First-principles data

WC run on intermetallic Ta2NbAl9 (C2/m, No. 12), (1 0 0) facet, 8.5 Å slab (remark: doubtful: it includes the strain energy of another functional's geometry) finished: E_surf = 2.51 J/m^2
DFT (PBE) run on Cu3SbSe4 (I-42m), (100) surface, 5.7 Å film finished: E_surf = 0.45 J/m^2
DFT (PBE) run on TiTaAl4 (Amm2), (010) surface, 7.9 Å film finished: E_surf = 1.96 J/m^2
DFT (PBE) run on RuZnB4 (Pmm2), (110) surface, 7.3 Å film finished: E_surf = 0.85 J/m^2
DFT (PBE) run on molybdenum nickel boride Mo2NiB2 (Immm, No. 71), (0 1 0) facet, 6.7 Å slab (remark: doubtful: it includes the strain energy of another functional's geometry) finished: E_surf = 2.97 J/m^2
r2SCAN meta-GGA run on Au3In (Pmmn), (100) surface, 9.4 Å film (remark: doubtful: it includes the strain energy of another functional's geometry) finished: E_surf = 0.69 J/m^2
DFT-LDA run on Al5InN6 (P31m), (10-10) surface, 14.4 Å film (remark: doubtful: it includes the strain energy of another functional's geometry) finished: E_surf = 2.33 J/m^2
PET-OMat-S (machine-learned potential) run on chromium molybdenum nitride CrMoN2 (P63/mmc, No. 194), (10-10) facet, 9.6 Å slab finished: E_surf = 1.76 J/m^2
r2SCAN meta-GGA run on A-type Lu2O3 (P-3m1), (10-11) surface, 8.1 Å film (remark: doubtful: it includes the strain energy of another functional's geometry) finished: E_surf = 1.12 J/m^2
PET-MAD-S 1.6 (machine-learned potential) run on beta-Sn3N4 (P63/m, No. 176), (0001) facet, 5.2 Å slab finished: E_surf = 1.73 J/m^2
MACE-MPA-0 (machine-learned potential) run on intermetallic W4Ag (I4/mmm, No. 139), (1 1 0) facet, 9.1 Å slab finished: E_surf = 2.21 J/m^2
DFT (PBEsol) run on intermetallic AuLiGa (F-43m, No. 216), (1 1 0) facet, 14.9 Å slab finished: E_surf = 0.70 J/m^2
DFT (PBEsol) run on titanium palladium silicide TiPdSi2 (P21/m, No. 11), (0 1 0) facet, 5.3 Å slab finished: E_surf = 1.58 J/m^2
DFT-LDA run on B27 TiSi, (1 0 0) facet, 9.8 Å slab (remark: doubtful: it includes the strain energy of another functional's geometry) finished: E_surf = 2.62 J/m^2
vdW-DF-C09 run on tetragonal WSi2, (1 1 0) facet, 11.4 Å slab (remark: doubtful: it includes the strain energy of another functional's geometry) finished: E_surf = 2.80 J/m^2
DFT (PBE) run on Sc2GaN3 (Immm), (010) surface, 6.7 Å film (remark: doubtful: it includes the strain energy of another functional's geometry) finished: E_surf = 0.90 J/m^2
PET-OMat-S (machine-learned potential) run on intermetallic Co2PtAl (I4/mmm, No. 139), (1 0 0) facet, 7.3 Å slab finished: E_surf = 2.05 J/m^2
DFT (PBE) run on β-MoSi2 (P6222, No. 180), (0001) facet, 8.8 Å slab (remark: doubtful: it includes the strain energy of another functional's geometry) finished: E_surf = 2.03 J/m^2
DFT (PBE) run on lanthanum yttrium oxide La4Y2O9 (C2/m, No. 12), (0 0 1) facet, 8.8 Å slab finished: E_surf = 0.54 J/m^2
r2SCAN meta-GGA run on zinc blende ZnS (F-43m, No. 216), (1 1 0) facet, 9.5 Å slab finished: E_surf = 0.55 J/m^2
MACE-MPA-0 (machine-learned potential) run on ordered Mg0.25Zn0.75O (Cm, No. 8), (0 1 0) facet, 4.9 Å slab finished: E_surf = 1.07 J/m^2
PET-MAD-S 1.6 (machine-learned potential) run on intermetallic Au4Ag (C2/m, No. 12), (0 0 1) facet, 6.1 Å slab finished: E_surf = 0.99 J/m^2
PET-OMAD-S+D3(BJ) (machine-learned potential) run on ordered GaP0.2As0.8 (R3m, No. 160), (11-20) facet, 4.0 Å slab finished: E_surf = 0.84 J/m^2
DFT (PBE) run on sodium nickel selenide NaNiSe2 (C2/c, No. 15), (0 0 1) facet, 7.3 Å slab (remark: doubtful: it includes the strain energy of another functional's geometry) finished: E_surf = 0.39 J/m^2
DFT (PBEsol) run on TiCaO2Te (P3m1, No. 156), (11-20) facet, 7.3 Å slab (remark: doubtful: it includes the strain energy of another functional's geometry) finished: E_surf = 0.40 J/m^2
SevenNet-l3i5 (machine-learned potential) run on intermetallic Pd2LiBi (Fm-3m, No. 225), (1 1 0) facet, 6.8 Å slab finished: E_surf = 0.47 J/m^2
optB86b-vdW run on SrSi2 (P4332), (001) surface, 8.1 Å film (remark: doubtful: it includes the strain energy of another functional's geometry) finished: E_surf = 1.04 J/m^2
r2SCAN+D3(BJ)-ATM run on RbSbF6 (R-3), (11-20) surface, 3.9 Å film finished: E_surf = 0.18 J/m^2
DFT (PBEsol) run on intermetallic Ga2AuBi3 (P6/mmm, No. 191), (11-20) facet, 10.9 Å slab finished: E_surf = 0.29 J/m^2
DFT (PBE) run on hafnium tantalum carbide HfTa2C3 (P-3m1, No. 164), (10-10) facet, 8.3 Å slab finished: E_surf = 3.63 J/m^2
DFT (PBE) run on MgLa2TiO6 (P21/c), (010) surface, 5.7 Å film finished: E_surf = 0.93 J/m^2
PET-OMat-S (machine-learned potential) run on MgCd3S2Se2 (Cm), (010) surface, 10.5 Å film finished: E_surf = 0.33 J/m^2